Computed values

Within r2SCAN+DMFT at 600 K with no U on the anions, LiTiVO4 (#74) (remark: as a metal, which may be false) is found to have a DMFT reflectance at 633 nm of 13 % and a computed paramagnetic bandgap E_g in the dynamical mean-field theory optics calculation of 0.0 eV. PrVO3 (#14) (double counting: following, bands: r2scan, kelvin: 600, wavelength: 633) was studied in r2SCAN+DMFT at 600 K with a U on the anions, where its DMFT reflectance at 633 nm equals 11 %, its DMFT absorption coefficient at 633 nm equals 2.3 per μm, its DMFT absorption onset (α = 5 μm⁻¹) in the insulating state equals 4.2 eV and its α_sol (200 nm insulator film, DMFT) equals 34 %.